DFT results

Calculations on tetragonal NaLi2TcO4 (I-42m, #121) with r2SCAN meta-GGA yield an electron band mass of 8.60 m0.
With r2SCAN meta-GGA, we obtain for monoclinic RbLiSi2O5 (P21, #4) an electron band mass of 0.49 m0.
Calculations on trigonal BaCa2Te3 (P-3m1, #164) with r²SCAN+rVV10 yield an electron band mass of 0.38 m0.
With r2SCAN meta-GGA, we obtain for orthorhombic BaPtO2 (Cmcm, #63) an electron band mass of 0.58 m0.
Calculations on trigonal KBiMnCl6 (P-31c, #163) with r²SCAN+U+rVV10 yield an electron band mass of 1.60 m0.
Calculations on K3Ag(SO4)2 (P-3m1) with r2SCAN meta-GGA yield an electron band mass of 0.64 m0.
With r2SCAN meta-GGA, we obtain for cubic Ba3IrO6 (Fm-3m, #225) an electron band mass of 1.00 m0.
With r2SCAN meta-GGA, we obtain for monoclinic Mg6Se5S (C2/m, #12) an electron band mass of 0.32 m0.
With r²SCAN+rVV10, we obtain for SrAu2SnSe4 (I222) an electron band mass of 0.42 m0.
With r2SCAN meta-GGA, we obtain for rhombohedral Bi3CmO6 (R3, #146) an electron band mass of 1.00 m0.
Calculations on monoclinic C4H14CdCl2N2O5S (P21, #4) with r²SCAN+rVV10 yield an electron band mass of 0.83 m0.
With r²SCAN+rVV10, we obtain for YCl3·6H2O (P2/c) an electron band mass of 0.50 m0.